Simulation summary

transition-state theory on HSE06-D3(BJ)//r2SCAN+rVV10 run on amorphous Al2O3 with 7.2 OH per nm², reaction O-H* + MoF6 → O-MoF5* + HF at a full inhibitor layer of butylphosphonic acid (bound by BuPO3H2 + OH* → PC4H10O3* + H2O; 5.4 per nm²), 1.11 nm² cell, gas at 10 Pa (remark: not checked against measurements; from a constrained structure, not a true saddle; one patch of a glass that a learned potential made; the final products' energy is unknown; the reference layer relaxed to a lower form; the slab has a lower form; with estimated vibrations) finished: lg(r_net / s⁻¹) per site, competing pathways excluded, T = 250 °C = -50.0, lg(r_net / s⁻¹) per site, competing pathways excluded, T = 400 °C = -39.0, lg(r_net / s⁻¹) per site, competing pathways excluded, T = 550 °C = -32.0
transition-state theory on optB88-vdW//r2SCAN+rVV10 run on bare molybdenum(110), Si(NCO)4 adsorbed on a full inhibitor layer of aniline (bound by aniline → C6H6N* + ½ H2; 2.6 per nm²), less one molecule per cell,, supercell area 1.54 nm², p_gas = 10 Pa (remark: not checked against measurements; with estimated vibrations) finished: log10(equilibrium coverage) of the molecularly adsorbed species at 250 °C, as a fraction of sites and with reactions neglected = 0.0
rev-vdW-DF2//r2SCAN+rVV10 run on amorphous HfO2 surface with an OH density of 6.7 nm⁻², reaction O-H* + Y(MeCp)3 → O-Y(MeCp)2* + MeCpH (Y(MeCp)3 = tris(methylcyclopentadienyl)yttrium) at a full inhibitor layer of (dimethylamino)trimethylsilane (bound by SiMe3(NMe2) + H* → SiC3H9* + C2H7N; 2.5 per nm²), less one molecule per cell,, supercell area of 1.19 nm² (remark: not checked against measurements; one patch of a glass that a learned potential made) finished: TS energy relative to separated reactants = 0.42 eV, surface reaction barrier starting from the adsorbed state = 1.29 eV, transition-state energy difference between the inhibited and uninhibited surfaces (inhibited − uninhibited, each at its best site) = 1.24 eV, energy change of reaction from isolated reactants to adsorbed products = -0.15 eV, ΔEr for non-interacting reactants going to non-interacting products = -0.72 eV
transition-state theory on r2SCAN+rVV10 run on amorphous SiO2 surface with an OH density of 4.1 nm⁻², reaction O-H* + Ni(dmap)2 → O-Ni(dmap)* + Hdmap (Ni(dmap)2 = bis(1-dimethylamino-2-propoxo)nickel), supercell area 1.45 nm², p_gas = 10 Pa (remark: this method missed its lab check on sticking probabilities; a spin crossing wasn't calculated; a structure isn't fully relaxed; an unconfirmed saddle; its electronic state is in doubt; one patch of a glass that a learned potential made; the path was followed in a higher electronic state; the slab has a lower form; with estimated vibrations) finished: lg(r_net / s⁻¹) per site, competing pathways excluded, T = 150 °C = 1.1, lg(r_net / s⁻¹) per site, competing pathways excluded, T = 250 °C = 4.0, lg(r_net / s⁻¹) per site, competing pathways excluded, T = 350 °C = 4.1, lg(r_net / s⁻¹) per site, competing pathways excluded, T = 450 °C = 4.0
rev-vdW-DF2//r2SCAN+rVV10 run on bare W(110), tetrakis(dimethylamido)hafnium adsorbed on a full inhibitor layer of pinacolborane (bound by HBpin → BC6H12O2* + ½ H2; 2.7 per nm²), less one molecule per cell,, 1.48 nm² cell (remark: not checked against measurements) finished: adsorption energy of the intact molecule, negative when bound = -1.00 eV
r2SCAN+rVV10 run on hydroxylated monoclinic ZrO2(-111), with 4.5 bridging OH per nm², carrying the product of O-H* + Mo(MeCp)(CO)2(NO) → O-Mo(CO)2(NO)* + MeCpH, H2 adsorbed, supercell area of 1.33 nm² (remark: not checked against measurements; the reference surface relaxed to a lower form) finished: adsorption energy of the intact molecule, negative when bound = -0.07 eV
optB88-vdW//r2SCAN+rVV10 run on O-terminated TiN(111) (a complete O layer on the sites of the next N layer, H on a third of the O) carrying the product of O-H* + MoOF4 → O-MoOF3* + HF, H2 adsorbed, supercell area of 0.93 nm² (remark: not checked against measurements) finished: adsorption energy of the intact molecule, negative when bound = -0.13 eV
optB88-vdW//r2SCAN+rVV10 run on wurtzite-structure (B4) CoO(0001) with 5.7 bridging OH per nm², standing in for the native oxide of cobalt, reaction C3H9Si* + H2O → C3H10OSi + H* at a full inhibitor layer of (dimethylamino)trimethylsilane (bound by SiMe3(NMe2) + H* → SiC3H9* + C2H7N; 2.8 per nm²), supercell area of 1.40 nm² (remark: r2SCAN+rVV10 missed its lab check on layers' densities and losses; this method nearly closes the oxide's gap) finished: energy change of reaction from isolated reactants to adsorbed products = -0.14 eV, ΔEr for non-interacting reactants going to non-interacting products = 0.79 eV, E_des of the gaseous product = 0.93 eV
transition-state theory on optB88-vdW//r2SCAN+rVV10 run on amorphous Si3N4 with 4.3×10¹⁴ cm⁻² NH2 and 4.3×10¹⁴ cm⁻² NH, reaction N-H* + Ru(EtCp)(dmpd) → N-Ru(dmpd)* + EtCpH (Ru(EtCp)(dmpd) = (2,4-dimethylpentadienyl)(ethylcyclopentadienyl)ruthenium) at a full inhibitor layer of butanal (bound by butanal → C4H8O*; 0.9 per nm²), supercell area 1.16 nm², p_gas = 10 Pa (remark: not checked against measurements; crowded by its periodic images; its edge-sharing tetrahedra may be unusually reactive; one patch of a glass that a learned potential made; the slab has a lower form; with estimated vibrations) finished: lg(r_net / s⁻¹) per site, competing pathways excluded, T = 150 °C = -14.9, lg(r_net / s⁻¹) per site, competing pathways excluded, T = 250 °C = -11.3, lg(r_net / s⁻¹) per site, competing pathways excluded, T = 350 °C = -9.0
transition-state theory on rev-vdW-DF2//r2SCAN+rVV10 run on bare Cu(111), reaction Ru(EtCp)2 → C14H17Ru* + H* (by C-H scission; Ru(EtCp)2 = bis(ethylcyclopentadienyl)ruthenium) at a full inhibitor layer of 1,2,4-triazole (bound by triazole → C2H2N3* + ½ H2; 5.4 per nm²), 1.48 nm² cell, gas at 10 Pa (remark: not checked against measurements; a lower path may exist; assumes that the H is carried off; the inhibitors move aside, over an unknown barrier; with estimated vibrations) finished: lg(r_net / s⁻¹) per site, competing pathways excluded, T = 150 °C = -16.2, lg(r_net / s⁻¹) per site, competing pathways excluded, T = 250 °C = -13.2, lg(r_net / s⁻¹) per site, competing pathways excluded, T = 350 °C = -11.2
rev-vdW-DF2//r2SCAN+rVV10 run on distorted cubic TaN(100), bare, reaction Hf(NMe2)4 → Hf(NMe2)3* + NMe2* (Hf(NMe2)4 = tetrakis(dimethylamido)hafnium), supercell area of 1.54 nm² (remark: r2SCAN+rVV10 missed its lab check on barriers; a structure isn't fully relaxed; its electronic state is in doubt; the ideal slab's distortion is peculiar to this cell) finished: TS energy relative to separated reactants = -2.49 eV
transition-state theory on HSE06-D3(BJ)//r2SCAN+rVV10 run on Si0.5Ge0.5(100)-(2×1), with one H on each dimer atom, reaction RuCp2 → Ru(C5H5)* + C5H5* (RuCp2 = bis(cyclopentadienyl)ruthenium), 1.22 nm² cell, gas at 10 Pa (remark: r2SCAN+rVV10 missed its lab check on sticking probabilities; a lower path may exist; one random arrangement of the alloy; other bonds change too; the product can fall back, so it assumes a further step that takes 1 s; the saddle covers only part of the step; with estimated vibrations) finished: lg(r_net / s⁻¹) per site, competing pathways excluded, T = 150 °C = -29.2, lg(r_net / s⁻¹) per site, competing pathways excluded, T = 250 °C = -26.0, lg(r_net / s⁻¹) per site, competing pathways excluded, T = 350 °C = -23.9, lg(r_net / s⁻¹) per site, competing pathways excluded, T = 450 °C = -22.3
rev-vdW-DF2//r2SCAN+rVV10 run on Si(100)-(2×1), with one H on each dimer atom, carrying the product of Ru(PhEt)(Et-chd) → Ru(PhEt)* + Et-chd, reaction RuH(PhEt)* + H2 → RuH(H2)* + PhEt, supercell area of 1.18 nm² (remark: not checked against measurements; the precursor's own reaction is doubtful) finished: ΔEr for non-interacting reactants going to non-interacting products = 1.76 eV
transition-state theory on r2SCAN+rVV10 run on bare C54-TiSi2(001), H2O adsorbed on a full inhibitor layer of butanal (bound by butanal → C4H7O* + H*; 3.8 per nm²), 1.57 nm² cell (remark: this method missed its lab check on layers' densities and losses; the slab has a lower form) finished: activation energy for molecular desorption from the Arrhenius equation at 250 °C = 0.41 eV, log10 of the pre-exponential factor for molecular desorption in s⁻¹ at 250 °C = 14.4, common logarithm of k_des in s⁻¹ for the molecularly adsorbed species leaving intact at 150 °C = 9.6, common logarithm of k_des in s⁻¹ for the molecularly adsorbed species leaving intact at 250 °C = 10.5, common logarithm of k_des in s⁻¹ for the molecularly adsorbed species leaving intact at 350 °C = 11.1, common logarithm of k_des in s⁻¹ for the molecularly adsorbed species leaving intact at 450 °C = 11.6
r2SCAN+rVV10 run on amorphous Ta2O5 surface with an OH density of 4.7 nm⁻², MoCl5 adsorbed on a full inhibitor layer of trimethoxy(propyl)silane (bound by Si(nPr)(OMe)3 + H* → SiC5H13O2* + CH4O; 1.6 per nm²), less one molecule per cell,, supercell area of 1.27 nm² (remark: one patch of a glass that a learned potential made; the slab has a lower form) finished: nearest-neighbour distance from the molecule's Cl to surface H = 2.07 Å, nearest-neighbour distance from the molecule's Mo to surface O = 2.12 Å, height of the precursor Mo atom above the topmost heavy atom of the undisturbed layer = 1.4 Å, adsorbate net charge from Bader analysis = -0.11 e
transition-state theory on optB88-vdW//r2SCAN+rVV10 run on bare Ru(0001), reaction Ru(EtCp)2 → C14H17Ru* + H* (by C-H scission; Ru(EtCp)2 = bis(ethylcyclopentadienyl)ruthenium) at a full inhibitor layer of benzoic acid (bound by PhCOOH → C7H5O2* + ½ H2; 1.9 per nm²), less one molecule per cell,, 1.57 nm² cell, gas at 10 Pa (remark: not checked against measurements; an unconfirmed saddle; the inhibitors move aside, over an unknown barrier; with estimated vibrations) finished: Ea(from adsorbed state, 250 °C) in the Arrhenius rate law = 1.09 eV, log10[k(250 °C)/s⁻¹] for the adsorbed precursor state reacting = 2.5, log10 of the reactive uptake coefficient at 250 °C = 0.0